CoAgTe$_4$ [P2/m] (at 0.5 GPa) was studied in LDA, where its DOS near E$_F$ (about ±0.2 eV) equals 0.559 states/eV per atom.
Within r2SCAN, B19 VPt [Pmma] is found to have a DOS near E$_F$ (about ±0.2 eV) of 0.944 states/eV per atom, a mean Fermi speed of 3.403 10⁵ m/s, a ħω_p (directional average) of 5.184 eV and a mean ρ$_0$ × λ over crystal directions of 7.782 10⁻¹⁶ Ω m².
Within r2SCAN, Pd$_4$Se [P$\bar{4}$2$_1$c] (+2.4% uniaxial strain along [001]) is found to have a DOS near E$_F$ (about ±0.2 eV) of 0.463 states/eV per atom, a strain energy per atom of 2.033 meV atom⁻¹ and a uniaxial stress σ (positive in tension) of 1.602 GPa.
ordered NbAs$_{0.5}$P$_{0.5}$ [R3m] was studied in HSE06, where its DOS near E$_F$ (about ±0.2 eV) equals 0.671 states/eV per atom and its mean Fermi speed equals 5.346 10⁵ m/s.
CaCu$_2$Sn$_2$ [C2/m] (-0.5% uniaxial strain along [001]) was studied in HSE06, where its DOS near E$_F$ (about ±0.2 eV) equals 0.282 states/eV per atom.
Zr$_2$NbIn [P4/mmm] was studied in WC, where its DOS near E$_F$ (about ±0.2 eV) equals 0.970 states/eV per atom and its mean Fermi speed equals 3.539 10⁵ m/s.
Within vdW-DF-cx, Pt$_2$Cu$_2$AsPS$_4$ [Cm] (at 12 GPa) is found to have a DOS near E$_F$ (about ±0.2 eV) of 0.056 states/eV per atom.
Within PBEsol, Ba$_2$AuIn$_3$ [Cm] is found to have a DOS near E$_F$ (about ±0.2 eV) of 0.731 states/eV per atom, a ħω_p (directional average) of 2.952 eV and a mean ρ$_0$ × λ over crystal directions of 21.22 10⁻¹⁶ Ω m².
BaLa2Au [P4mm] was studied in LDA (VWN), where its DOS near E$_F$ (about ±0.2 eV) equals 1.363 states/eV per atom and its mean Fermi speed equals 2.569 10⁵ m/s.
CdSe [Fm-3m] (+2.4% biaxial strain in the (110) plane, other dimensions held) was studied in PBEsol, where its DOS near E$_F$ (about ±0.2 eV) equals 0.317 states/eV per atom, its mean Fermi speed equals 3.992 10⁵ m/s, its strain energy per atom equals 11.93 meV atom⁻¹ and its mean biaxial stress (tension positive) equals 3.385 GPa.
Within BEEF-vdW, MoRu5Si4 [P4/mmm] (remark: doubtful) is found to have a DOS near E$_F$ (about ±0.2 eV) of 0.280 states/eV per atom.
InBSb$_2$ [P$\bar{4}$m2] (+1.6% uniaxial strain along [001], other dimensions held) was studied in r2SCAN, where its DOS near E$_F$ (about ±0.2 eV) equals 0.088 states/eV per atom, its strain energy per atom equals 2.407 meV atom⁻¹ and its uniaxial stress σ (positive in tension) equals 1.802 GPa.
RhPb$_2$ [Fm$\bar{3}$m] was studied in r2SCAN, where its DOS near E$_F$ (about ±0.2 eV) equals 0.486 states/eV per atom and its mean Fermi speed equals 7.763 10⁵ m/s.
Within HSE06, HfCdNAs [R-3m] is found to have a DOS near E$_F$ (about ±0.2 eV) of 0.307 states/eV per atom.
Within HSE06, Co$_2$Si [Fm$\bar{3}$m] is found to have a DOS near E$_F$ (about ±0.2 eV) of 0.504 states/eV per atom, a DOS spin polarization near E$_F$ of -68.17 % and a maximum local spin moment of 0.764 μ_B.
Within r2SCAN+SOC, TiTa$_2$W$_5$ [I4/mmm] is found to have a DOS near E$_F$ (about ±0.2 eV) of 0.819 states/eV per atom.
NiTaF6 [Fm-3m] was studied in PBEsol (remark: doubtful: two programs disagree under PBEsol), where its DOS near E$_F$ (about ±0.2 eV) equals 0.977 states/eV per atom.
rhombohedral Bi (+1.6% biaxial strain in the (11-20) plane, other dimensions held) was studied in mBEEF, where its DOS near E$_F$ (about ±0.2 eV) equals 0.088 states/eV per atom, its strain energy per atom equals 3.247 meV atom⁻¹ and its mean biaxial stress (tension positive) equals 1.189 GPa.
Within r2SCAN, V$_2$CSb [P6$_3$/mmc] is found to have a DOS near E$_F$ (about ±0.2 eV) of 0.936 states/eV per atom.
Within PBEsol+SOC, LaAl$_2$Si$_2$ [P$\bar{3}$m1] (+2% biaxial strain in the (0001) plane) is found to have a DOS near E$_F$ (about ±0.2 eV) of 0.387 states/eV per atom.
ordered AlAs$_{0.4}$Sb$_{0.6}$ [R$\bar{3}$m] (-3% biaxial strain in the (11-20) plane) was studied in PBEsol, where its DOS near E$_F$ (about ±0.2 eV) equals 0.410 states/eV per atom and its mean biaxial stress (tension positive) equals -3.668 GPa.
La$_2$SbTe [P4/mmm] was studied in HSE06, where its DOS near E$_F$ (about ±0.2 eV) equals 0.340 states/eV per atom and its mean Fermi speed equals 7.910 10⁵ m/s.
Within HSE06, YAgAs [P$\bar{6}$m2] is found to have a DOS near E$_F$ (about ±0.2 eV) of 0.448 states/eV per atom and a mean Fermi speed of 5.293 10⁵ m/s.
Fe$_6$ZnSi [P4/mmm] was studied in PBEsol (remark: doubtful: it relaxed to a cell whose proportions differ from the given one's by over 8%), where its DOS near E$_F$ (about ±0.2 eV) equals 0.835 states/eV per atom, its DOS spin polarization near E$_F$ equals -23.87 % and its maximum local spin moment equals 2.490 μ_B.